First-principles data

Pt1 Rh1 (R-3m) by GGA-PBEsol -> unit-cell edge length a 2.732 Å, lattice constant c 13.31 Å, calculated density 17.25 g/cm3, average nearest-neighbor distance ⟨d_NN⟩ 2.722 Å, shortest interatomic distance 2.722 Å
Al1 N3 Sc2 (I4/mmm) by GGA-PBE -> unit-cell edge length a 3.125 Å, lattice constant c 13.07 Å, calculated density 4.135 g/cm3, average nearest-neighbor distance ⟨d_NN⟩ 2.103 Å, shortest interatomic distance 2.083 Å
ordered Zn2Sn0.5Si0.5O4 (I-4) by GGA-PBEsol -> unit-cell edge length a 7.149 Å, lattice constant c 6.743 Å
Bi2 Mn1 Se2 Te2 (P1), S-on-Se substitution (S_{Se}) (next to 3 Bi), 1-in-8 replacement by PBE+D3(BJ) -> unit-cell edge length a 4.144 Å, b lattice parameter 4.155 Å, lattice constant c 13.16 Å, mean distance between the dopant and its 3 nearest neighbours 2.751 Å, change in average atomic volume -0.598 %
Al1 As3 Ga2 (P3m1), Mg-on-Ga substitution (Mg_{Ga}) (site 3 of 4), 1-in-12 replacement by GGA-PBE -> unit-cell edge length a 4.062 Å, lattice constant c 20.17 Å, mean distance between the dopant and its 4 nearest neighbours 2.584 Å, change in average atomic volume 0.722 %
Co5 Fe1 (Cm) by GGA-PBEsol -> unit-cell edge length a 9.069 Å, b lattice parameter 2.458 Å, lattice constant c 5.846 Å, calculated density 9.265 g/cm3, average nearest-neighbor distance ⟨d_NN⟩ 2.430 Å, β (conventional cell) 105.4 degrees
Ir3 Mn1 Si4 (R3) by GGA-PBEsol -> unit-cell edge length a 6.626 Å, lattice constant c 8.050 Å, calculated density 12.11 g/cm3, average nearest-neighbor distance ⟨d_NN⟩ 2.434 Å, average distance d_avg from Mn to the 13 nearest atoms 2.665 Å
C3 Hf1 Nb1 Ti1 (P3m1), N-on-C substitution (N_{C}) (next to 3 Hf and 3 Nb), 16.7% N substitution by GGA-PBEsol -> unit-cell edge length a 3.145 Å, lattice constant c 7.669 Å, mean distance between the dopant and its 6 nearest neighbours 2.257 Å, change in average atomic volume -0.813 %
SnWO5 (Cm) by r²SCAN -> unit-cell edge length a 12.54 Å, b lattice parameter 7.160 Å, lattice constant c 7.138 Å
Ge4Si3C (P3m1) by GGA-PBE -> unit-cell edge length a 3.798 Å, lattice constant c 12.60 Å
InGaTe2 (R-3m) by LDA -> unit-cell edge length a 4.191 Å, lattice constant c 20.62 Å, calculated density 6.984 g/cm3, average nearest-neighbor distance ⟨d_NN⟩ 2.944 Å, shortest interatomic distance 2.919 Å
ordered In0.5Ga0.5N (P3m1), Si-on-In substitution (Si_{In}) (site 2 of 4), 8.33% Si substitution by GGA-PBEsol -> unit-cell edge length a 3.327 Å, lattice constant c 21.88 Å, mean distance between the dopant and its 4 nearest neighbours 1.774 Å, change in average atomic volume -2.159 %
ordered Sn0.25Si0.75C (P3m1), Sb-on-Si substitution (Sb_{Si}) (site 2 of 3), 1-in-12 replacement by GGA-PBEsol -> unit-cell edge length a 3.237 Å, lattice constant c 10.58 Å, mean distance between the dopant and its 4 nearest neighbours 2.116 Å, change in average atomic volume 2.869 %
B2 Co3 Y1 (P6/mmm) by GGA-PBE -> unit-cell edge length a 5.001 Å, lattice constant c 3.011 Å, calculated density 7.314 g/cm3, average nearest-neighbor distance ⟨d_NN⟩ 2.220 Å, average distance d_avg from Y to the 20 nearest atoms 2.919 Å [expt.: a = 5.042 Å (298 K)]
L12 CoNi3 by r²SCAN -> unit-cell edge length a 3.485 Å
ordered In0.5Ga0.5P (Pmn2_1), Sn-on-Ga substitution (Sn_{Ga}), 1-in-8 doping, with -2.25% equibiaxial strain parallel to (001) by GGA-PBE -> unit-cell edge length a 3.953 Å, b lattice parameter 7.944 Å, lattice constant c 5.949 Å, mean distance between the dopant and its 4 nearest neighbours 2.573 Å, change in average atomic volume 1.727 %
Ta3Nb5N8 (Pm) by GGA-PBEsol -> unit-cell edge length a 5.114 Å, b lattice parameter 5.527 Å, lattice constant c 5.909 Å
Cl2 I1 Na3 (P-3m1), Se-on-I substitution (Se_{I}), (0001) biaxial strain ε_∥ = +2.4% (ordered-cell indexing), 1 of 4 sublattice sites by GGA-PBE -> unit-cell edge length a 4.328 Å, lattice constant c 10.11 Å, mean distance between the dopant and its 6 nearest neighbours 3.088 Å, change in average atomic volume -0.304 %
C2 Si1 Ti1 (P6_3mc), Nb-on-Ti substitution (Nb_{Ti}), 1-in-8 replacement by GGA-PBEsol -> unit-cell edge length a 3.176 Å, lattice constant c 10.70 Å, mean distance between the dopant and its 4 nearest neighbours 2.028 Å, change in average atomic volume 0.521 %
Pd2Si (P31m) by LDA -> unit-cell edge length a 6.415 Å, lattice constant c 3.424 Å
Ag3 Cu3 Sn2 (Pmm2) by GGA-PBEsol -> unit-cell edge length a 4.514 Å, b lattice parameter 5.760 Å, lattice constant c 4.962 Å
C1 Hf2 N4 Ti3 (R-3m) by r²SCAN -> unit-cell edge length a 3.112 Å, lattice constant c 37.68 Å
ScPdSb (Imm2), under +0.75% of biaxial strain in the (110) plane (on the ordered crystal's own axes) by GGA-PBEsol -> unit-cell edge length a 4.422 Å, b lattice parameter 4.482 Å, lattice constant c 6.339 Å
In1 N4 Y3 (Pmmm) by GGA-PBEsol -> unit-cell edge length a 3.414 Å, b lattice parameter 4.831 Å, lattice constant c 6.746 Å